formula & space group & method & result \\
\hline
MnMoO$_{4}$ & Cmcm & r2SCAN+U & magnetic moment per atom 0.00 Bohr magnetons per atom \\
CuPtPSe2 & Cmc21 & DFT-r2SCAN & B$_{0}$ 114 GPa \\